Calculated properties

Crystal  Case  Theory  Remark  Result
(100)-oriented anatase TiO2/SiO2 superlattice  2 and 2 cation planes in turn, stress-free, space group P2/m  DFT (PBEsol)  not checked against measurements  lowest optical phonon frequency at q = 0 (48-atom cell, no non-analytic correction) 97 cm-1; highest Γ-point optical phonon frequency (48-atom cell, without LO-TO splitting) 985 cm-1
anatase TiO2 with 1 Ga for Ti and 1 Sb for Ti in 16 formula units  lowest arrangement found, stress-free, space group Pm  DFT (PBEsol)  not checked against measurements  lowest optical phonon frequency at q = 0 (48-atom cell, no non-analytic correction) 65 cm-1; highest Γ-point optical phonon frequency (48-atom cell, without LO-TO splitting) 822 cm-1
rock-salt MgO with 2 Hf for Mg and 2 Mg vacancies in 16 formula units  lowest arrangement found, stress-free, space group C2/m  DFT (PBEsol)  not checked against measurements  lowest optical phonon frequency at q = 0 (30-atom cell, no non-analytic correction) 123 cm-1; highest Γ-point optical phonon frequency (30-atom cell, without LO-TO splitting) 713 cm-1